Relaxed structures from a DFT study of an adlayer of Cp on Al-terminated D023-ZrAl3(110)

They can include metastable forms and reference structures, such as a clean host or a free molecule. Learned potentials proposed many of the starting structures, and made any amorphous part.

A slab (Al110C35H35Zr30), relaxed in rev-vdW-DF2 with the first 80 atoms held:
210
Lattice="16.5987 0 0 -7.5872 14.7631 0 0 0 27.5" pbc="T T F"
Al 8.299 0 6
Al 15.389 0.738 6
Al 5.881 1.476 6
Al 12.971 2.215 6
Al 3.462 2.953 6
Al 10.552 3.691 6
Al 1.044 4.429 6
Al 8.134 5.167 6
Al -1.375 5.905 6
Al 5.715 6.643 6
Al -3.794 7.382 6
Al 3.296 8.12 6
Al 10.386 8.858 6
Al 0.878 9.596 6
Al 7.968 10.334 6
Al -1.541 11.072 6
Al 5.549 11.81 6
Al -3.959 12.549 6
Al 3.131 13.287 6
Al -6.378 14.025 6
Al 3.546 0.37 7.417
Zr 10.692 1.2 7.417
Zr 1.07 1.753 7.417
Al 8.216 2.583 7.417
Al -1.292 3.323 7.417
Zr 5.854 4.153 7.417
Zr 12.831 4.705 7.417
Al 3.379 5.535 7.417
Al 10.47 6.275 7.417
Zr 1.017 7.105 7.417
Zr 7.994 7.658 7.417
Al -1.458 8.488 7.417
Al 5.633 9.228 7.417
Zr -3.82 10.058 7.417
Zr 3.157 10.611 7.417
Al 10.303 11.441 7.417
Al 0.796 12.181 7.417
Zr 7.942 13.011 7.417
Zr -1.68 13.563 7.417
Al 5.466 14.393 7.417
Al 8.299 0 8.834
Al 15.389 0.738 8.834
Al 5.881 1.476 8.834
Al 12.971 2.215 8.834
Al 3.462 2.953 8.834
Al 10.552 3.691 8.834
Al 1.044 4.429 8.834
Al 8.134 5.167 8.834
Al -1.375 5.905 8.834
Al 5.715 6.643 8.834
Al -3.794 7.382 8.834
Al 3.296 8.12 8.834
Al 10.386 8.858 8.834
Al 0.878 9.596 8.834
Al 7.968 10.334 8.834
Al -1.541 11.072 8.834
Al 5.549 11.81 8.834
Al -3.959 12.549 8.834
Al 3.131 13.287 8.834
Al -6.378 14.025 8.834
Zr 3.488 0.276 10.25
Al 10.634 1.106 10.25
Al 1.127 1.846 10.25
Zr 8.273 2.676 10.25
Zr -1.349 3.229 10.25
Al 5.797 4.059 10.25
Al 12.889 4.799 10.25
Zr 3.436 5.629 10.25
Zr 10.413 6.182 10.25
Al 0.96 7.012 10.25
Al 8.051 7.752 10.25
Zr -1.401 8.582 10.25
Zr 5.576 9.134 10.25
Al -3.877 9.964 10.25
Al 3.214 10.704 10.25
Zr 10.36 11.534 10.25
Zr 0.738 12.087 10.25
Al 7.885 12.917 10.25
Al -1.623 13.657 10.25
Zr 5.523 14.487 10.25
Al 8.297 0.009 11.617
Al 5.888 1.478 11.628
Al 3.46 2.952 11.566
Al 1.043 4.429 11.57
Al -1.376 5.903 11.569
Al 12.803 7.379 11.568
Al 10.388 8.857 11.568
Al 7.968 10.332 11.563
Al 5.546 11.818 11.638
Al 3.139 13.289 11.608
Al 15.378 0.74 11.698
Al 12.977 2.201 11.706
Al 10.54 3.691 11.705
Al 8.142 5.16 11.696
Al 5.705 6.649 11.697
Al 3.303 8.119 11.693
Al 0.87 9.604 11.702
Al -1.533 11.073 11.7
Al -3.964 12.555 11.698
Al -6.369 14.018 11.698
Zr 1.072 1.756 13.042
Zr 5.847 4.147 13.025
Zr 12.84 4.716 13.019
Zr 1.007 7.09 13.018
Zr 7.996 7.662 13.039
Zr -3.827 10.04 13.02
Zr 3.156 10.611 13.035
Zr 7.938 12.998 13.026
Zr -1.68 13.569 13.042
Zr 10.689 1.195 13.056
Al 8.259 2.654 13.33
Al 5.505 14.453 13.336
Al 3.496 0.278 13.379
Al -1.365 3.201 13.398
Al 3.444 5.648 13.382
Al 10.398 6.158 13.387
Al -1.381 8.611 13.423
Al 5.574 9.148 13.374
Al 10.378 11.553 13.389
Al 0.727 12.071 13.424
Al 3.451 2.969 14.193
Al 1.038 4.433 14.204
Al -1.377 5.907 14.2
Al -3.788 7.379 14.198
Al 10.392 8.857 14.201
Al 7.986 10.331 14.189
Al 3.121 13.26 14.333
Al 5.869 1.475 14.405
Al 5.532 11.79 14.432
Al 0.687 14.746 14.365
Al 15.413 0.684 14.602
Al 12.931 2.244 14.623
Al 10.598 3.683 14.621
Al 8.074 5.167 14.601
Al 5.757 6.607 14.597
Al 3.265 8.133 14.582
Al 0.928 9.558 14.634
Al -1.596 11.093 14.626
Al -3.929 12.528 14.598
Al -6.432 14.044 14.599
H 8.618 1.92 16.343
C 7.758 1.29 16.55
C 5.568 12.341 16.548
H 6.607 12.672 16.498
H 4.457 14.314 16.515
C 6.38 1.712 16.568
H 6.054 2.753 16.611
C 13.52 1.936 16.743
C 10.081 4.128 16.743
C 5.214 7.22 16.727
C 3.866 7.793 16.688
C -4.5 12.875 16.71
C 4.442 13.245 16.717
C -5.601 13.842 16.746
C 14.617 0.96 16.764
C 8.695 4.618 16.779
C 0.531 9.578 16.838
C -0.115 10.856 16.807
H 0.389 11.819 16.773
H 2.134 0.152 16.879
H 6.11 7.824 16.877
H 3.698 8.851 16.898
C -1.516 10.639 16.895
C -0.79 1.682 17.019
C 14.121 3.208 17.015
H 7.839 3.978 16.984
C 10.905 5.276 16.987
H 11.992 5.276 17.017
C 8.753 6.011 17.013
C 2.968 6.737 17.023
C -0.501 8.592 17.048
C -5.074 11.603 17.028
H -3.482 13.174 16.968
C 0.214 14.711 16.969
H 6.874 14.664 16.96
C 5.62 0.607 17.077
H 0.204 1.252 17.121
H 12.515 1.668 17.085
C -1.098 3.056 17.131
H 10.337 3.129 17.111
H 13.59 4.154 17.07
C 5.066 5.852 17.077
C 10.106 6.409 17.103
H 7.896 6.672 17.123
H 1.884 6.826 17.069
H -0.34 7.517 17.114
C -1.727 9.227 17.072
H 1.582 9.455 17.1
H -4.528 10.661 17.073
H -2.249 11.412 17.118
C 9.823 13.118 17.066
H 1.123 14.132 17.106
H 5.881 5.144 17.22
C 3.694 5.557 17.209
H 10.459 7.432 17.225
H -2.699 8.743 17.157
H 5.822 10.22 17.243
C 5.182 11.098 17.162
C 10.147 11.748 17.194
H 8.832 13.545 17.205
H 4.545 0.623 17.25
H -0.375 3.859 17.268
C -1.107 14.297 17.294
H 3.274 4.572 17.408
H 9.435 10.945 17.375
C 3.425 12.537 17.366
C 3.876 11.219 17.631
H 2.456 12.93 17.663
H -1.38 13.315 17.67
H 3.304 10.457 18.156

A slab (Al110C40H40Zr30), relaxed in rev-vdW-DF2 with the first 80 atoms held:
220
Lattice="16.5987 0 0 -7.5872 14.7631 0 0 0 27.5" pbc="T T F"
Al 8.299 0 6
Al 15.389 0.738 6
Al 5.881 1.476 6
Al 12.971 2.215 6
Al 3.462 2.953 6
Al 10.552 3.691 6
Al 1.044 4.429 6
Al 8.134 5.167 6
Al -1.375 5.905 6
Al 5.715 6.643 6
Al -3.794 7.382 6
Al 3.296 8.12 6
Al 10.386 8.858 6
Al 0.878 9.596 6
Al 7.968 10.334 6
Al -1.541 11.072 6
Al 5.549 11.81 6
Al -3.959 12.549 6
Al 3.131 13.287 6
Al -6.378 14.025 6
Al 3.546 0.37 7.417
Zr 10.692 1.2 7.417
Zr 1.07 1.753 7.417
Al 8.216 2.583 7.417
Al -1.292 3.323 7.417
Zr 5.854 4.153 7.417
Zr 12.831 4.705 7.417
Al 3.379 5.535 7.417
Al 10.47 6.275 7.417
Zr 1.017 7.105 7.417
Zr 7.994 7.658 7.417
Al -1.458 8.488 7.417
Al 5.633 9.228 7.417
Zr -3.82 10.058 7.417
Zr 3.157 10.611 7.417
Al 10.303 11.441 7.417
Al 0.796 12.181 7.417
Zr 7.942 13.011 7.417
Zr -1.68 13.563 7.417
Al 5.466 14.393 7.417
Al 8.299 0 8.834
Al 15.389 0.738 8.834
Al 5.881 1.476 8.834
Al 12.971 2.215 8.834
Al 3.462 2.953 8.834
Al 10.552 3.691 8.834
Al 1.044 4.429 8.834
Al 8.134 5.167 8.834
Al -1.375 5.905 8.834
Al 5.715 6.643 8.834
Al -3.794 7.382 8.834
Al 3.296 8.12 8.834
Al 10.386 8.858 8.834
Al 0.878 9.596 8.834
Al 7.968 10.334 8.834
Al -1.541 11.072 8.834
Al 5.549 11.81 8.834
Al -3.959 12.549 8.834
Al 3.131 13.287 8.834
Al -6.378 14.025 8.834
Zr 3.488 0.276 10.25
Al 10.634 1.106 10.25
Al 1.127 1.846 10.25
Zr 8.273 2.676 10.25
Zr -1.349 3.229 10.25
Al 5.797 4.059 10.25
Al 12.889 4.799 10.25
Zr 3.436 5.629 10.25
Zr 10.413 6.182 10.25
Al 0.96 7.012 10.25
Al 8.051 7.752 10.25
Zr -1.401 8.582 10.25
Zr 5.576 9.134 10.25
Al -3.877 9.964 10.25
Al 3.214 10.704 10.25
Zr 10.36 11.534 10.25
Zr 0.738 12.087 10.25
Al 7.885 12.917 10.25
Al -1.623 13.657 10.25
Zr 5.523 14.487 10.25
Al 5.874 1.472 11.559
Al 3.449 2.964 11.588
Al 1.05 4.427 11.6
Al -1.374 5.903 11.609
Al 12.802 7.382 11.63
Al 10.382 8.865 11.575
Al 7.984 10.328 11.598
Al 5.553 11.801 11.562
Al 3.128 13.285 11.563
Al 0.713 14.761 11.562
Al 15.395 0.76 11.703
Al 12.987 2.218 11.701
Al 10.546 3.704 11.701
Al 8.154 5.177 11.701
Al 5.718 6.654 11.698
Al 3.311 8.107 11.706
Al 0.87 9.608 11.694
Al -1.524 11.068 11.694
Al -3.969 12.552 11.698
Al -6.366 14.031 11.703
Zr 10.689 1.183 13.013
Zr 5.86 4.131 13.001
Zr 12.838 4.718 13.047
Zr 1.003 7.116 13.024
Zr -3.808 10.05 13.013
Zr 3.169 10.618 13.032
Zr 7.929 13.007 13.001
Zr -1.671 13.569 13.035
Zr 1.086 1.757 13.124
Zr 7.997 7.669 13.137
Al 3.392 5.575 13.302
Al -1.407 8.577 13.333
Al 10.334 11.479 13.291
Al 3.482 0.233 13.448
Al 8.302 2.683 13.354
Al -1.351 3.239 13.387
Al 10.436 6.188 13.376
Al 5.555 9.119 13.426
Al 0.732 12.068 13.368
Al 5.536 14.526 13.4
Al 5.936 1.462 14.173
Al 5.523 11.862 14.18
Al 3.134 13.297 14.189
Al 0.73 14.757 14.189
Al 3.591 2.947 14.276
Al 0.994 4.539 14.298
Al -1.411 5.935 14.344
Al 10.486 8.869 14.25
Al 7.92 10.457 14.293
Al -3.755 7.381 14.413
Al 15.391 0.671 14.602
Al 12.926 2.237 14.604
Al 10.585 3.659 14.591
Al 8.069 5.116 14.583
Al 5.676 6.548 14.562
Al 3.235 8.118 14.607
Al 0.919 9.584 14.6
Al -1.578 11.079 14.602
Al -3.93 12.483 14.586
Al -6.446 13.934 14.603
H 7.945 7.705 15.426
H 1.236 1.716 15.49
C 8.528 8.58 15.821
C 1.735 2.623 15.905
H -1.205 8.087 16.246
H -5.622 11.318 16.294
H -0.058 3.824 16.44
H 10.439 7.552 16.361
C 9.822 8.446 16.436
C 7.894 9.725 16.429
H 6.815 9.885 16.413
H 3.717 1.764 16.469
C 3.052 2.628 16.478
C 1.027 3.743 16.457
H 4.77 5.432 16.54
C -1.96 7.367 16.546
C 4.808 6.519 16.642
H 2.59 6.849 16.632
C -3.373 7.62 16.631
C -5.319 12.324 16.567
H 14.676 3.096 16.732
C 9.964 3.991 16.716
C 8.808 4.896 16.74
C 3.576 7.316 16.686
H -3.803 8.623 16.673
C 0.434 10.055 16.741
C 15.102 0.88 16.776
C 14.302 2.078 16.775
C -0.87 10.738 16.782
C -6.231 13.437 16.754
H 8.891 5.966 16.945
H 2.499 10.926 16.883
C 1.421 11.076 16.905
H 9.295 13.278 16.882
C 12.952 1.707 16.957
H 10.048 1.771 17.03
C 9.457 2.685 16.995
C 7.67 4.095 17.024
H 10.969 4.334 16.974
C -1.718 6.057 17
C -0.599 12.121 16.962
C 0.792 12.319 16.999
H -1.338 12.918 17.017
C 12.905 0.284 17.134
H -0.441 0.891 17.054
C 8.068 2.749 17.134
H 6.65 4.46 17.13
H -0.731 5.623 17.145
H 0.563 9.03 17.099
H -1.789 10.231 17.085
C -4.057 12.708 17.066
H 1.294 13.284 17.067
H 6.89 13.502 17.116
C 6.607 14.552 17.052
H 12.139 2.403 17.152
C 12.645 6.451 17.237
H -3.207 12.04 17.173
H 7.402 1.899 17.28
H 4.412 14.458 17.268
C 3.114 3.714 17.398
C 1.895 4.384 17.389
C 13.639 5.503 17.433
C 5.784 7.233 17.387
C 9.944 9.467 17.419
C 8.786 10.24 17.411
C -5.481 14.452 17.444
H 11.6 6.339 17.52
C 3.87 8.466 17.467
H 6.811 6.915 17.561
C -4.168 14.029 17.592
H 3.159 9.244 17.73
H 1.711 0.645 17.78
H 13.497 4.517 17.871
C 5.216 8.431 17.853
H 3.969 3.954 18.028
H 1.637 5.245 18.004
H -3.355 14.602 18.039
H 10.807 9.615 18.068
H 8.59 11.099 18.052
H 5.736 9.197 18.426

A slab (Al110C40H40Zr30), relaxed in rev-vdW-DF2 with the first 80 atoms held:
220
Lattice="16.5987 0 0 -7.5872 14.7631 0 0 0 27.5" pbc="T T F"
Al 8.299 0 6
Al 15.389 0.738 6
Al 5.881 1.476 6
Al 12.971 2.215 6
Al 3.462 2.953 6
Al 10.552 3.691 6
Al 1.044 4.429 6
Al 8.134 5.167 6
Al -1.375 5.905 6
Al 5.715 6.643 6
Al -3.794 7.382 6
Al 3.296 8.12 6
Al 10.386 8.858 6
Al 0.878 9.596 6
Al 7.968 10.334 6
Al -1.541 11.072 6
Al 5.549 11.81 6
Al -3.959 12.549 6
Al 3.131 13.287 6
Al -6.378 14.025 6
Al 3.546 0.37 7.417
Zr 10.692 1.2 7.417
Zr 1.07 1.753 7.417
Al 8.216 2.583 7.417
Al -1.292 3.323 7.417
Zr 5.854 4.153 7.417
Zr 12.831 4.705 7.417
Al 3.379 5.535 7.417
Al 10.47 6.275 7.417
Zr 1.017 7.105 7.417
Zr 7.994 7.658 7.417
Al -1.458 8.488 7.417
Al 5.633 9.228 7.417
Zr -3.82 10.058 7.417
Zr 3.157 10.611 7.417
Al 10.303 11.441 7.417
Al 0.796 12.181 7.417
Zr 7.942 13.011 7.417
Zr -1.68 13.563 7.417
Al 5.466 14.393 7.417
Al 8.299 0 8.834
Al 15.389 0.738 8.834
Al 5.881 1.476 8.834
Al 12.971 2.215 8.834
Al 3.462 2.953 8.834
Al 10.552 3.691 8.834
Al 1.044 4.429 8.834
Al 8.134 5.167 8.834
Al -1.375 5.905 8.834
Al 5.715 6.643 8.834
Al -3.794 7.382 8.834
Al 3.296 8.12 8.834
Al 10.386 8.858 8.834
Al 0.878 9.596 8.834
Al 7.968 10.334 8.834
Al -1.541 11.072 8.834
Al 5.549 11.81 8.834
Al -3.959 12.549 8.834
Al 3.131 13.287 8.834
Al -6.378 14.025 8.834
Zr 3.488 0.276 10.25
Al 10.634 1.106 10.25
Al 1.127 1.846 10.25
Zr 8.273 2.676 10.25
Zr -1.349 3.229 10.25
Al 5.797 4.059 10.25
Al 12.889 4.799 10.25
Zr 3.436 5.629 10.25
Zr 10.413 6.182 10.25
Al 0.96 7.012 10.25
Al 8.051 7.752 10.25
Zr -1.401 8.582 10.25
Zr 5.576 9.134 10.25
Al -3.877 9.964 10.25
Al 3.214 10.704 10.25
Zr 10.36 11.534 10.25
Zr 0.738 12.087 10.25
Al 7.885 12.917 10.25
Al -1.623 13.657 10.25
Zr 5.523 14.487 10.25
Al 8.302 -0.001 11.564
Al 5.887 1.476 11.571
Al 3.459 2.957 11.61
Al 1.045 4.431 11.615
Al -1.377 5.915 11.613
Al -3.785 7.385 11.627
Al 10.387 8.862 11.579
Al 7.97 10.334 11.629
Al 5.551 11.814 11.571
Al 3.127 13.288 11.565
Al 15.383 0.746 11.693
Al 12.98 2.219 11.699
Al 10.548 3.7 11.699
Al 8.146 5.163 11.696
Al 5.707 6.646 11.696
Al 3.307 8.107 11.707
Al 0.869 9.604 11.701
Al -1.528 11.068 11.698
Al -3.97 12.551 11.698
Al -6.372 14.017 11.699
Zr 10.687 1.187 13.02
Zr 1.063 1.746 12.999
Zr 5.854 4.142 13.021
Zr 12.833 4.716 13.041
Zr 1.007 7.107 13.037
Zr 7.996 7.651 13.002
Zr -3.817 10.054 13.022
Zr 3.175 10.618 13.032
Zr 7.934 13.008 13.015
Zr -1.677 13.576 13.037
Al 3.407 5.582 13.324
Al -1.411 8.571 13.337
Al 10.329 11.5 13.308
Al 8.289 2.701 13.385
Al -1.334 3.247 13.387
Al 10.425 6.204 13.385
Al 5.595 9.129 13.419
Al 0.734 12.075 13.366
Al 5.55 14.525 13.429
Al 3.462 0.265 13.451
Al 8.304 0.006 14.192
Al 5.881 1.477 14.199
Al 5.56 11.823 14.203
Al 3.146 13.292 14.192
Al 10.406 8.88 14.287
Al 3.489 2.958 14.363
Al 1.046 4.463 14.371
Al -1.401 5.907 14.36
Al -3.788 7.385 14.402
Al 7.986 10.375 14.413
Al 15.446 0.737 14.611
Al 12.929 2.25 14.614
Al 10.585 3.675 14.602
Al 8.095 5.21 14.604
Al 5.766 6.619 14.579
Al 3.241 8.133 14.603
Al 0.923 9.587 14.602
Al -1.582 11.084 14.6
Al -3.922 12.5 14.596
Al -6.44 14.033 14.615
H 2.668 1.786 16.209
H 9.492 7.803 16.216
H 7.251 9.148 16.244
H -5.717 11.327 16.25
H 0.469 3.186 16.327
H -0.963 7.697 16.41
C 2.686 2.854 16.457
C 8.205 9.642 16.476
C -5.389 12.323 16.532
C 1.444 3.632 16.553
H 4.841 5.494 16.566
C 4.859 6.584 16.619
H 2.636 6.853 16.641
C -1.86 7.104 16.575
C -3.212 7.609 16.57
H -3.471 8.669 16.596
C 9.417 8.822 16.607
C 9.954 3.991 16.723
C 3.607 7.353 16.652
C 0.436 10.059 16.729
C -6.259 13.457 16.742
C 15.108 0.895 16.798
C 14.314 2.093 16.786
H 14.699 3.109 16.753
C 8.807 4.906 16.765
C -0.89 10.698 16.773
C 12.957 1.72 16.936
H 2.47 11.002 16.889
C 1.388 11.114 16.908
H 9.264 13.326 16.878
H 10.015 1.765 17.009
C 9.433 2.686 16.987
C 7.661 4.116 17.039
H 10.956 4.325 17
C -1.906 5.762 17.004
H 8.901 5.968 16.997
C -0.668 12.087 16.966
C 0.717 12.332 17.01
C -4.101 12.672 16.997
H -1.432 12.858 17.032
C 6.61 14.566 17.048
C 12.907 0.297 17.108
H -0.432 0.898 17.064
H 12.139 2.41 17.133
C 8.045 2.763 17.129
C 12.552 6.55 17.057
H 0.597 9.042 17.098
H -1.793 10.156 17.062
H -3.283 11.966 17.117
H 1.184 13.313 17.087
H 6.894 13.516 17.11
H 6.648 4.494 17.158
H -1.043 5.117 17.159
H 11.475 6.622 17.209
H 4.411 14.471 17.221
H 7.371 1.919 17.265
C 13.344 5.428 17.291
C 5.824 7.347 17.33
C 3.581 3.397 17.418
C 3.884 8.535 17.394
C -5.469 14.451 17.419
H 6.862 7.061 17.498
C 8.284 10.62 17.519
C -4.164 13.996 17.534
H 4.595 3.037 17.599
C 1.656 4.609 17.557
H 3.157 9.305 17.638
H 13.001 4.462 17.655
C 10.167 9.34 17.672
H 7.531 11.384 17.714
H 1.75 0.648 17.775
C 5.235 8.549 17.76
H 0.934 5.359 17.881
H 11.127 8.961 18.023
H -3.327 14.552 17.955
C 2.959 4.473 18.066
C 9.475 10.45 18.221
H 5.748 9.353 18.284
H 3.419 5.123 18.809
H 9.838 11.083 19.029

A slab (Al110C40H40Zr30), relaxed in rev-vdW-DF2 with the first 80 atoms held:
220
Lattice="16.5987 0 0 -7.5872 14.7631 0 0 0 27.5" pbc="T T F"
Al 8.299 0 6
Al 15.389 0.738 6
Al 5.881 1.476 6
Al 12.971 2.215 6
Al 3.462 2.953 6
Al 10.552 3.691 6
Al 1.044 4.429 6
Al 8.134 5.167 6
Al -1.375 5.905 6
Al 5.715 6.643 6
Al -3.794 7.382 6
Al 3.296 8.12 6
Al 10.386 8.858 6
Al 0.878 9.596 6
Al 7.968 10.334 6
Al -1.541 11.072 6
Al 5.549 11.81 6
Al -3.959 12.549 6
Al 3.131 13.287 6
Al -6.378 14.025 6
Al 3.546 0.37 7.417
Zr 10.692 1.2 7.417
Zr 1.07 1.753 7.417
Al 8.216 2.583 7.417
Al -1.292 3.323 7.417
Zr 5.854 4.153 7.417
Zr 12.831 4.705 7.417
Al 3.379 5.535 7.417
Al 10.47 6.275 7.417
Zr 1.017 7.105 7.417
Zr 7.994 7.658 7.417
Al -1.458 8.488 7.417
Al 5.633 9.228 7.417
Zr -3.82 10.058 7.417
Zr 3.157 10.611 7.417
Al 10.303 11.441 7.417
Al 0.796 12.181 7.417
Zr 7.942 13.011 7.417
Zr -1.68 13.563 7.417
Al 5.466 14.393 7.417
Al 8.299 0 8.834
Al 15.389 0.738 8.834
Al 5.881 1.476 8.834
Al 12.971 2.215 8.834
Al 3.462 2.953 8.834
Al 10.552 3.691 8.834
Al 1.044 4.429 8.834
Al 8.134 5.167 8.834
Al -1.375 5.905 8.834
Al 5.715 6.643 8.834
Al -3.794 7.382 8.834
Al 3.296 8.12 8.834
Al 10.386 8.858 8.834
Al 0.878 9.596 8.834
Al 7.968 10.334 8.834
Al -1.541 11.072 8.834
Al 5.549 11.81 8.834
Al -3.959 12.549 8.834
Al 3.131 13.287 8.834
Al -6.378 14.025 8.834
Zr 3.488 0.276 10.25
Al 10.634 1.106 10.25
Al 1.127 1.846 10.25
Zr 8.273 2.676 10.25
Zr -1.349 3.229 10.25
Al 5.797 4.059 10.25
Al 12.889 4.799 10.25
Zr 3.436 5.629 10.25
Zr 10.413 6.182 10.25
Al 0.96 7.012 10.25
Al 8.051 7.752 10.25
Zr -1.401 8.582 10.25
Zr 5.576 9.134 10.25
Al -3.877 9.964 10.25
Al 3.214 10.704 10.25
Zr 10.36 11.534 10.25
Zr 0.738 12.087 10.25
Al 7.885 12.917 10.25
Al -1.623 13.657 10.25
Zr 5.523 14.487 10.25
Al 5.875 1.472 11.56
Al 3.449 2.964 11.588
Al 1.048 4.427 11.603
Al -1.375 5.904 11.607
Al 12.802 7.382 11.63
Al 10.381 8.866 11.575
Al 7.983 10.329 11.598
Al 5.553 11.801 11.562
Al 3.128 13.285 11.565
Al 0.712 14.761 11.563
Al 15.394 0.761 11.703
Al 12.985 2.218 11.7
Al 10.545 3.705 11.702
Al 8.153 5.178 11.702
Al 5.716 6.656 11.698
Al 3.309 8.109 11.705
Al 0.867 9.61 11.695
Al -1.526 11.069 11.692
Al -3.97 12.553 11.697
Al -6.368 14.032 11.702
Zr 10.687 1.185 13.015
Zr 5.857 4.135 13.004
Zr 12.837 4.718 13.045
Zr 1 7.118 13.024
Zr -3.811 10.051 13.011
Zr 3.166 10.621 13.031
Zr 7.927 13.008 13
Zr -1.673 13.569 13.036
Zr 1.086 1.756 13.118
Zr 7.997 7.672 13.139
Al 3.388 5.577 13.306
Al -1.411 8.577 13.33
Al 10.333 11.483 13.289
Al 8.299 2.684 13.357
Al -1.348 3.241 13.381
Al 10.436 6.189 13.373
Al 5.553 9.124 13.42
Al 0.729 12.069 13.37
Al 5.535 14.529 13.401
Al 3.479 0.231 13.457
Al 5.929 1.464 14.175
Al 10.487 8.871 14.247
Al 5.519 11.866 14.18
Al 3.13 13.298 14.191
Al 0.726 14.759 14.19
Al 3.584 2.95 14.28
Al 0.991 4.539 14.307
Al -1.412 5.934 14.338
Al 7.917 10.462 14.29
Al -3.755 7.38 14.414
Al 15.393 0.678 14.601
Al 12.925 2.241 14.601
Al 10.583 3.662 14.592
Al 8.066 5.12 14.585
Al 5.673 6.555 14.564
Al 3.229 8.125 14.6
Al 0.914 9.589 14.602
Al -1.586 11.075 14.596
Al -3.934 12.485 14.591
Al -6.451 13.935 14.603
H 7.948 7.698 15.399
H 1.294 1.696 15.522
C 8.533 8.581 15.785
C 1.765 2.611 15.941
H 10.439 7.549 16.337
H -1.174 8.025 16.262
H -5.814 11.351 16.252
H -0.061 3.775 16.437
C 9.817 8.438 16.422
C 7.886 9.712 16.413
H 6.807 9.867 16.387
H 3.771 1.822 16.524
C 3.074 2.659 16.522
C 1.027 3.733 16.452
H 4.815 5.466 16.575
H 2.598 6.824 16.608
C -1.95 7.325 16.556
C -3.36 7.614 16.625
C -5.446 12.326 16.551
H 14.608 3.124 16.721
C 9.954 3.996 16.716
C 8.81 4.916 16.742
C 4.824 6.555 16.651
C 3.57 7.317 16.671
H -3.766 8.627 16.664
C 0.415 10.07 16.739
C 15.094 0.918 16.765
C 14.26 2.096 16.764
C -0.913 10.705 16.776
C -6.269 13.488 16.784
H 8.905 5.986 16.94
H 2.446 11.017 16.904
C 1.363 11.127 16.917
H 9.248 13.412 16.918
H -0.45 0.963 17.048
C 12.925 1.69 16.966
H 10.006 1.774 17.032
C 9.428 2.697 16.997
C 7.662 4.132 17.029
H 10.963 4.326 16.976
C -1.746 6.016 17.029
C -0.696 12.095 16.963
C 0.688 12.345 17.011
C -4.136 12.624 16.989
H -1.466 12.862 17.023
C 12.915 0.268 17.146
C 8.041 2.78 17.14
H 6.649 4.513 17.141
H 0.576 9.051 17.102
H -1.817 10.162 17.06
H -3.343 11.887 17.096
H 1.152 13.328 17.086
H 6.938 13.527 17.123
C 6.629 14.57 17.056
H 12.091 2.363 17.151
H -0.773 5.552 17.177
C 12.625 6.466 17.238
H 7.364 1.94 17.289
H 4.438 14.42 17.289
C 3.106 3.77 17.413
C 1.873 4.414 17.377
C 5.772 7.311 17.393
C 3.824 8.49 17.43
C 9.921 9.436 17.43
C 8.759 10.205 17.421
C -5.432 14.449 17.45
C 13.594 5.496 17.453
H 11.576 6.38 17.515
C -4.144 13.944 17.541
H 6.807 7.025 17.581
H 3.089 9.256 17.667
H 1.832 0.66 17.809
C 5.167 8.501 17.83
H 13.425 4.518 17.899
H 3.949 4.045 18.045
H 1.59 5.284 17.969
H -3.281 14.459 17.96
H 10.775 9.575 18.092
H 8.551 11.05 18.076
H 5.659 9.293 18.392
